When Fm-3m Ag(111) on top of Pca21 ZrO2(210) is calculated with r2SCAN+rVV10 with HSE06 band edges (remark: this method failed a lab check: a barrier's change between two metals on one substrate), the electron barrier is 1.96 eV and the hole barrier is 3.54 eV.

We ran r2SCAN+rVV10 with HSE06 band edges on P213 CoSi(100) on top of F-43m GaAs(110) (remark: this method failed a lab check: a barrier's change between two metals on one substrate) and found that its electron barrier is 0.75 eV and its hole barrier is 0.56 eV.

We ran r2SCAN+rVV10 on a P63/mmc Pm(0001)/Fm-3m MgS(100) junction (remark: this method failed a lab check: work of separation) and found that its work of separation is 1.13 J/m².

We ran r2SCAN meta-GGA on a Sn/3C-SiC(110) stack and found that its interface energy is 1.99 J/m².

When Cmcm AgCuS(100) on R-3m TlErS2(0001) is calculated with r2SCAN+rVV10, the work of separation is 0.47 J/m², the shortest distance across is 2.52 Å and the interface dipole is 1.06 eV.

When TiN(001)/La2O3(0001) (A-type sesquioxide type) is calculated with r2SCAN+rVV10 with HSE06 band edges, the electron barrier is 1.53 eV.

When the NbSb/Al2O3 interface is calculated with r2SCAN with HSE06 band edges (remark: a learned potential made the glass; doubtful), the hole barrier is 3.878 eV.

When R-3m RbPrSe2(10-14)/Fd-3m Si(110) is calculated with r2SCAN+rVV10 with HSE06 band edges (remark: 4f levels left out), the valence offset (film less substrate) is -1.01 eV and the conduction offset (film less substrate) is 0.39 eV.

When a Gd3Si5/Si(001) stack, with P segregation is calculated with r2SCAN with HSE06 band edges (remark: this method failed its lab check; 4f levels left out), the electron barrier is 0.36 eV and the hole barrier is 0.76 eV.

We ran r2SCAN+rVV10 on I41/a BaWO4(001) on P21/c ZnAs2(100) and found that its work of separation is 0.53 J/m², its shortest distance across is 2.11 Å and its interface dipole is -1.20 eV.

When amorphous Ta0.6Si0.4O2.3 on Si3Ge is calculated with r2SCAN with hybrid band edges (remark: a learned potential made the glass; this method failed its lab check), the electron barrier is 1.189 eV and the hole barrier is 4.275 eV.

We ran r2SCAN+rVV10 on F-43m BeTe(110) on I-42d CuInS2(110), fit 3 (remark: this method missed its lab check) and found that its valence offset (film less substrate) is -0.09 eV and its conduction offset (film less substrate) is 1.59 eV.

When R-3m NaTlO2(10-14)/Pmn21 Cu3PSe4(110) is calculated with r2SCAN+rVV10 with HSE06 band edges, the valence offset (film less substrate) is -1.53 eV and the conduction offset (film less substrate) is -0.78 eV.

We ran r2SCAN+rVV10 on a Pnma GeSe(100)/P63/mmc MoSe2(0001) junction and found that its work of separation is 0.42 J/m², its shortest distance across is 3.41 Å and its interface dipole is -0.03 eV.

We ran r2SCAN+rVV10 with HSE06 band edges on Pm-3m YZn(100) on Pnma SrHfO3(101) (remark: this method failed a lab check: a barrier's change between two metals on one substrate) and found that its electron barrier is 0.70 eV and its hole barrier is 5.05 eV.

When P4/mbm Hf3Si2(110) on top of P2/c ZnWO4(110) is calculated with r2SCAN+rVV10 with HSE06 band edges (remark: this method failed a lab check: a barrier's change between two metals on one substrate), the electron barrier is 0.48 eV and the hole barrier is 3.87 eV.